Calculated properties

One H2O molecule in amorphous phase of TiSi2O6 was studied in transition-state theory on r²SCAN on r²SCAN+rVV10 geometries (remark: not checked against measurements; a learned potential made the glass; uncertain by an order of magnitude or more; a real film may be far more permeable; in some cells one of the path's saddles is unconfirmed, so the barrier may be too low, or a lower path may be missing), where its log10 permeability in mol/(m s Pa) at 200 °C (dilute-gas limit, median of 5 cells) equals -19.6, its log10 permeability in mol/(m s Pa) at 400 °C (dilute-gas limit, median of 5 cells) equals -18.5 and its log10 permeability in mol/(m s Pa) at 900 °C (dilute-gas limit, median of 5 cells) equals -17.1.
Within HISS, a pair made of a H interstitial and O at the N position in β-Si3N4 (P63/m) (on the N site with 3 Si neighbours at a mean 1.73 Å, net spin 0 μB at charge +2 and 1 μB at charge +1) (remark: one charge is never the lowest (negative U); the pair isn't bound at some charges; the carrier changes its orbital on the way; from an extrapolated curve; such barriers missed their lab check, and real ones can be far lower) is found to have a classical thermal barrier for electron capture from the 1D configuration-coordinate model, starting charge state +2 of 0.02 eV, a Marcus-theory energy barrier to electron capture, initial charge +2 of 0.01 eV and a Marcus-theory energy barrier to hole capture, initial charge +1 of 0.57 eV.
Within RPBE, Ag_3 adsorbed on the (2×1) O/Mo(110) surface with 0.50 ML O in triply coordinated sites (lowest form found, unreacted with the surface) (remark: the same calculation in r2SCAN+rVV10 missed its lab check; rests on an intact structure that is metastable against reacting with the surface) is found to have an adatom detachment energy (one atom, final state an isolated adatom) of 0.20 eV.
Within PBE0-D3(BJ) on r²SCAN+rVV10 geometries, the reaction Ga-O + CH3OH → Ga-OCH3 + H-O of one molecule with one Ga-O bond in amorphous InGaZnO4 (lowest found in a search over such bonds) (remark: barely checked against measurements; a learned potential made the glass; probably about 0.2 eV too low, to judge by coupled cluster on molecules; the search is unsure in glasses with a metal; the molecule may have easier ways to react) is found to have a transition-state energy relative to the gas-phase molecule and pristine glass of 0.73 eV.
Within LDA, magnesium-doped Hf0.25Zr0.75O2 in the polar Pca2_1 phase, Mg on 6.25% of cation sites with compensating V_O on 3.12% of O sites (stress-free, one quasi-random Zr23Hf7Mg2O62 cell, single domain, axis 1 the long one and 3 along the polarization as counted from fluorite) (remark: not checked against measurements) is found to have a piezoelectric stress coefficient e33 of -0.82 C/m², a piezoelectric stress coefficient e31 of 0.09 C/m², a piezoelectric stress coefficient e32 of -1.05 C/m², a piezoelectric stress coefficient e15 of 0.13 C/m² and a piezoelectric stress coefficient e24 of 0.84 C/m².
Mn_Pt defect in a free-standing 1T-PtSe2 monolayer was studied in HSE06 (remark: such values missed their lab check), where its trap level Et − Ev (0/-) equals 1.38 eV, its trap depth Ec − Et (0/-) equals 0.60 eV, its vacuum-aligned ε(0/-1) equals -4.76 eV, its trap level Et − Ev (-/2-) equals 2.31 eV, its trap depth Ec − Et (-/2-) equals -0.33 eV and its vacuum-aligned ε(-1/-2) equals -3.82 eV.
gas-phase DEA of MoF5(hmds) with loss of a neutral bis(trimethylsilyl)aminyl radical to give MoF5⁻ (hmds: bis(trimethylsilyl)amido) was studied in B2GP-PLYP-D3(BJ)//ωB97X-D3(BJ) (remark: not checked against measurements), where its Eth (thermochemical, 0 K) equals -0.36 eV.
HfO2 (polar orthorhombic, No. 29) doped with Mg and W on 6.25% and 6.25% of the cation sites respectively (stress-free, one quasi-random Hf28Mg2W2O64 cell, uniform polarization reversal through the tetragonal structure) was studied in r²SCAN+rVV10 (remark: this method missed its lab check; the tetragonal structure is distorted; real films switch at far lower fields), where its intrinsic coercive field from the maximum slope of the switching path, forward equals 16.5 MV/cm and its backward-switching intrinsic Ec, from the steepest gradient of the energy–polarization path equals 17.2 MV/cm.
Within HSE06, a Mo substitutional in diamond (C) (charge 0, spin 1, about Td symmetry, nucleus: C with 4 C at 1.53 to 1.55 Å, 4.38 Å from the atom with the most spin, mean of 12 alike) is found to have an isotropic HFCC for ¹³C of 0.63 MHz, a b(¹³C) (where A∥ = a + 2b) of 0.22 MHz and a net spin within the atom's Voronoi cell of 0.000 electrons.
Al(CH3)3* + RuF5* → Al(CH3)3F* + RuF4* on RuAl(110) (Al/Ru termination) was studied in rev-vdW-DF2 (remark: this method puts whole depositions too far uphill; a bond is so stretched that an adsorbate may be little more than its pieces), where its surface reaction energy ΔE, each adsorbate in its own cell equals -0.89 eV.
One H2O molecule in amorphous phase of ZrSiO4 (at one cell's lowest site, centred 2.42 Å from the nearest atom of the undisturbed glass, closest contact H to O 1.60 Å, at rest) was studied in r²SCAN+rVV10 (remark: a learned potential made the glass; bonds of the glass change; for the intact gas, which may also react with the glass), where its 7th highest guest harmonic frequency in the frozen-host approximation equals 440 1/cm, its 8th highest guest harmonic frequency in the frozen-host approximation equals 310 1/cm and its 9th highest guest harmonic frequency in the frozen-host approximation equals 200 1/cm.
Sr-substituted m-phase Hf0.5Zr0.5O2 (P21/c) with a Sr cation fraction of 3.12% and a compensating O-vacancy fraction of 1.56% (clamped to the polar phase's (001) plane at +2% biaxial strain, in its own lowest orientation, one quasi-random Zr16Hf15SrO63 cell) was studied in LDA (remark: not checked against measurements), where its ΔE vs. polar Pca21 film equals -60.1 meV per formula unit.
Within r²SCAN, an O atom (bonded to 1 In and 2 Zn at 1.91 to 2.30 Å) in amorphous indium zinc oxide with an atomic In:Zn ratio of 2:1 (defect-free, quenched sample 5) (remark: such values missed their lab check; a learned potential made the glass) is found to have a ¹⁷O quadrupolar coupling constant C_Q of 4.50 MHz and a η (EFG) of 0.33.
Within HSE06, N substituting for O near the a-Al2O3/a-In3GaZn2O8 interface (5.3 Å into the amorphous Al2O3 from interface 1, at a site bonded to 4 Al) (remark: one site in one model) is found to have a net spin polarization N↑ − N↓ in charge state 0 of 1 Bohr magnetons, a shortest interatomic distance from the N atom to a bonded neighbour, Al, charge state 0 of 1.872 Å, an intrinsic atomic orbital (IAO) partial charge of N in charge state 0 of -0.77 e and a highest Hirshfeld atomic spin density, on N, q = 0 of 0.71 Bohr magnetons.
Within r²SCAN, an O atom (bonded to 2 In and 2 Ga; to 2 In and 1 Ga without the defect; 3.32 Å from the defect) at an O vacancy with one H 3.4 Å away (charge -1; as H on metal; the missing O was bonded to 2 In, 1 Ga and 1 Zn; the metals nearest to the vacant site are In at 1.5 Å, In at 1.8 Å, In at 2.6 Å, In at 2.8 Å and Ga at 3.4 Å) in amorphous oxide with a metal composition of In:Ga:Zn = 2:3:1 (remark: such values missed their lab check; a learned potential made the glass; metals trap two of the electrons, and in HSE06 such forms are almost never as stable as charge +1) is found to have a ¹⁷O quadrupolar coupling constant C_Q of -3.50 MHz and a η (EFG) of 0.48.
Within HSE06 on r²SCAN geometries, sulfur on the antimony sublattice at the Ga-core 90° Shockley partial dislocation in GaSb (F-43m) (Burgers vector 1/6⟨112⟩, line along ⟨110⟩, glide plane (111), core structure: glide set, with the double-period reconstruction, one defect per 17.3 Å of line) (remark: the same calculation in r2SCAN missed its lab check in Si; includes the potential of a charged line, which depends on the cell; an electronic state is unsure) is found to have a dislocation binding energy for a Fermi level 0.1 eV above the valence band maximum, positive if attractive of 0.69 eV and a dislocation binding energy for a Fermi level 0.68 eV above the valence band maximum, positive if attractive of 0.69 eV.
a near-interface Ge vacancy in GeO2/Ge(001) (0.9 Å into the Ge from interface 1, at a site bonded to 2 Ge + 2 O) was studied in HSE06 (remark: one site in one model; this method missed its lab check), where its isotropic 73Ge hyperfine splitting constant of the atom bearing the most spin density, in the -3 charge state equals -126.9 MHz.
Within HISS, H_i in a-In-Nb-O (In:Nb = 5:1) (Fermi level at the conduction band minimum, against ½H2) (remark: a learned potential made the glass; not checked against measurements; single trapped electrons weren't searched, and may be lower in hybrids) is found to have a σ(E_f) over sites, q = +1 of 0.24 eV and a standard deviation of E_form across sites for q = -1 (only the hydride included at q = -1) of 0.27 eV.
A pair made of Sc at the Ga position and B at the Ga position in hexagonal GaN (charge +1, spin 1/2, about Cs symmetry, nucleus: Ga with 4 N at 1.92 to 2.03 Å, 5.22 Å from the atom with the most spin, mean of 2 alike) was studied in DD-PBE0 on HSE06 geometries, where its ⁶⁹Ga quadrupolar coupling constant CQ equals 21.2 MHz and its net spin within the atom's Voronoi cell equals 0.000 electrons.
wurtzite AlN co-doped with Mg (16.7% of cation sites) and Hf (16.7% of cation sites) ((0001) film at -1% biaxial strain, one quasi-random Al32Mg8Hf8N48 cell, uniform polarization reversal through the layered hexagonal structure) was studied in r²SCAN (remark: not checked against measurements), where its switching barrier Eb equals 331.8 meV per formula unit, its E_reversed − E_initial (dopants fixed in place) equals -5.8 meV per formula unit and its half the switched polarization along c equals 122.6 μC/cm².
lateral C transport along the coincidence interface of the (111) face of Cu with the Si-terminated (111) face of 3C-SiC (matched at 13:9 surface cells, rotated by 13.9°, SiC strained by -1.4% and -1.4%) was studied in RPBE (remark: the same calculation in r2SCAN missed its lab check; an idealized interface), where its interstitial C migration energy along [-101] equals 0.75 eV and its interstitial C migration energy along [1-21] equals 0.75 eV.
Within PBEsol on HSE06 geometries, vanadium at the Ti position in tetragonal SrTiO3 (I4/mcm) (charge -1, spin 1, about C1 symmetry, nucleus: O with 1 Ti at 1.92 Å, 1 V at 1.97 Å and 3 Sr at 2.66 to 2.84 Å, 1.97 Å from the atom with the most spin) (remark: some of the distortion may be the host's own) is found to have an a_iso(¹⁷O) of 2.96 MHz, an anisotropic ¹⁷O hyperfine coupling constant b (A∥ = a + 2b) of -1.22 MHz, a nuclear quadrupole coupling constant of ¹⁷O of -1.13 MHz and a net spin within the atom's Voronoi cell of 0.003 electrons.
an added Pd atom in a-Si3N4 (charge 0, mean over cells) was studied in PBEsol on r²SCAN geometries (remark: not checked against measurements; a learned potential made the glass; the guest binds to a flaw of the glass in some cells; the glass settles at the lowest site, which raises the barrier), where its barrier for 10 Å migration out of its deepest site equals 2.60 eV.
Within r²SCAN, P42/nmc tetragonal Hf0.75Zr0.25O2, Ba on 3.12% of cation sites, compensating O vacancies on 1.56% of O sites (stress-free, one quasi-random Hf23Zr8BaO63 cell) (remark: the same calculation in r2SCAN+rVV10 missed its lab check; the tetragonal cell is distorted, and is tetragonal only on average) is found to have an energy relative to the polar o-phase (Pca2_1) of 50.7 meV per formula unit.